Simulation summary

| formula | space group | system | functional | remark | result |
|---|---|---|---|---|---|
| cubic NiAl (110) with a fcc Al (110) overlayer, lattice match 2 | - | - | r²SCAN+rVV10 | - | work of separation 2.38 J/m2; closest atomic contact across the interface 2.46 Å; contact potential difference Φ(Al) − Φ(NiAl) -0.612 eV |
| oP10-CrB4 (100) with a fcc Pt (100) overlayer, lattice match 3 | - | - | r²SCAN+rVV10 | - | work of separation 5.03 J/m2; closest atomic contact across the interface 2.02 Å; contact potential difference Φ(Pt) − Φ(CrB4) 1.04 eV |
| ScSi contact to AlAs (001) | - | - | r²SCAN | - | interfacial energy γ 0.410 J/m2 |
| fluorite-type HgF2 (110) with a cubic ScAl3 (110) overlayer | - | - | r²SCAN+rVV10 | - | closest atomic contact across the interface 1.77 Å; interface dipole potential step ΔV -1.94 eV |
| tetragonal Ba2SnO4 (001) with a rock-salt LiH (100) overlayer | - | - | r²SCAN+rVV10 | - | work of separation 0.571 J/m2; closest atomic contact across the interface 1.96 Å; interface dipole potential step ΔV 1.75 eV |
| monoclinic Ga2O3 (100) with a tetragonal AcOCl (001) overlayer | - | - | r²SCAN+rVV10 | - | work of separation 0.334 J/m2; closest atomic contact across the interface 2.74 Å; interface dipole potential step ΔV -0.301 eV |
| Ag (111) deposited on TaC (001) | - | - | r²SCAN+rVV10 | - | work of separation 1.68 J/m2; work of adhesion (lesser of the work of separation and twice the metal surface energy) 1.68 J/m2; Young contact angle θ_Y 69.1 °; interfacial spacing d 2.63 Å |
| BScO3/4H-SiC | - | - | r²SCAN with hybrid band edges | a learned potential made the glass | ΔE_v (4H-SiC relative to BScO3) 2.80 eV |
| Mo(110) on LaOBr(001) (matlockite structure) | - | - | r²SCAN+rVV10 | - | interfacial spacing d 2.41 Å |
| cubic CdSe (110)/orthorhombic Pb2OClF (001) junction | - | - | r²SCAN+rVV10 with HSE06 band edges | - | ΔE_v (CdSe relative to Pb2OClF) 1.49 eV; ΔE_c (CdSe relative to Pb2OClF) -0.460 eV |
| Cu4Li | I4/m | (231) face | r²SCAN | - | surface energy 1.4 J/m2 |
| bcc V (100) with a cubic Fe3O4 (100) overlayer | - | - | r²SCAN+rVV10 | - | work of separation 4.64 J/m2; closest atomic contact across the interface 1.88 Å; contact potential difference Φ(Fe3O4) − Φ(V) -0.0106 eV |
| I-42d AgInS2(110) on I-42d CuInSe2(110), fit 2 | - | - | r²SCAN+rVV10 | - | work of separation 1.12 J/m2; closest atomic contact across the interface 2.27 Å; interface dipole potential step ΔV 0.213 eV |
| tetragonal InGaP2 (112) [zincblende (110)]/cubic TlBr (110) junction | - | - | r²SCAN+rVV10 with HSE06 band edges | - | ΔE_v (InGaP2 relative to TlBr) 1.18 eV; ΔE_c (InGaP2 relative to TlBr) 1.11 eV |
| rhombohedral MgB9N (01-15) with an orthorhombic PtO2 (010) overlayer | - | - | r²SCAN+rVV10 | - | work of separation 5.20 J/m2; closest atomic contact across the interface 1.36 Å; interface dipole potential step ΔV 2.09 eV |
| Fm-3m NiO(100) on I-42m Cu2HgSiTe4(001) | - | - | r²SCAN+rVV10 with HSE06 band edges | - | ΔE_v (NiO relative to Cu2HgSiTe4) -1.64 eV; ΔE_c (NiO relative to Cu2HgSiTe4) 2.29 eV |
| rocksaline MgMoN2 (10-12) with an orthorhombic SiSe2 (110) overlayer | - | - | r²SCAN+rVV10 | - | work of separation 0.296 J/m2; closest atomic contact across the interface 2.77 Å; interface dipole potential step ΔV -0.591 eV |
| NiThAs2 | P4/nmm | (102) face | r²SCAN | - | work function φ 3.8 eV |
| Ir3Ta on ZrO2 | - | - | r²SCAN | a learned potential made the glass; this method failed a lab check: effective work function on HfO₂ | EWF 4.51 eV |
| TiTeSe4 homobilayer | - | - | r²SCAN+rVV10 | - | normal traction–separation stiffness 52.2 GPa/nm; tangential interface stiffness (K_t) 16.7 GPa/nm; interlayer gap between outermost atomic planes 2.94 Å |
| cubic InP (110) with a cubic VN (100) overlayer, lattice match 2 | - | - | r²SCAN+rVV10 | this method failed a lab check: work of separation | work of separation 0.854 J/m2 |
| hexagonal YGa2 (10-11) on top of tetragonal InGaP2 (100) [zincblende (110)] | - | - | r²SCAN+rVV10 with HSE06 band edges | this method failed a lab check: a barrier's change between two metals on one substrate | electron injection barrier 0.804 eV; hole injection barrier 0.977 eV |
| TiN (001) deposited on BeO (11−20) | - | - | r²SCAN+rVV10 | this method failed a lab check: a work of adhesion's change between two substrates | work of separation 0.470 J/m2; work of adhesion (lesser of the work of separation and twice the metal surface energy) 0.472 J/m2; Young contact angle θ_Y 137 ° |
| tetragonal CuAlS2 (101) with a tetragonal ZrO2 (101) overlayer, lattice match 2 | - | - | r²SCAN+rVV10 | - | work of separation 1.29 J/m2; closest atomic contact across the interface 1.69 Å; interface dipole potential step ΔV -1.41 eV |
| CdS0.1875Se0.8125/InP0.75Sb0.25 on GaSb(110) | - | - | HSE06 + SOC | this method failed a lab check: barrier for electrons | ΔE_c (InP0.75Sb0.25 relative to CdS0.1875Se0.8125) 0.0297 eV |
| hexagonal Mg (0001) on top of rhombohedral RbTbSe2 (0001) | - | - | r²SCAN+rVV10 with HSE06 band edges | this method failed a lab check: a barrier's change between two metals on one substrate; 4f levels left out | electron injection barrier 2.49 eV; hole injection barrier 0.0532 eV |
| cubic PbSe (100)/cubic GaAs (110) junction | - | - | r²SCAN+rVV10 with HSE06 band edges | - | ΔE_v (PbSe relative to GaAs) 0.263 eV; ΔE_c (PbSe relative to GaAs) -0.732 eV |
| GaSc4Te3 | P2/c | - | r²SCAN+rVV10 | - | bulk modulus B_0 67 GPa |
| trigonal ZrS2 (0001)/MoSi2-type OsAl2 (001) junction | - | - | r²SCAN+rVV10 with HSE06 band edges | - | ΔE_v (ZrS2 relative to OsAl2) -0.860 eV; ΔE_c (ZrS2 relative to OsAl2) -0.223 eV |
| 1L WSSe (S side down) on a Pt (110) electrode | - | - | r²SCAN+rVV10 | - | work of separation without relaxation 1.49 J/m2; height of the monolayer above the substrate surface 2.18 Å; contact work function 5.41 eV; vacuum level (VL) shift due to the added sheet -1.25 eV |
| Pm-3m Ca3BiN(100) on P21 HfZrO4(001) [ferroelectric hafnia (100)] | - | - | r²SCAN+rVV10 with HSE06 band edges | - | ΔE_v (Ca3BiN relative to HfZrO4) 5.10 eV; ΔE_c (Ca3BiN relative to HfZrO4) 0.0920 eV |
| Fm-3m ScAs(100) on Fm-3m HgF2(110), fit 2 | - | - | r²SCAN+rVV10 | this method failed a lab check: work of separation | work of separation 2.29 J/m2 |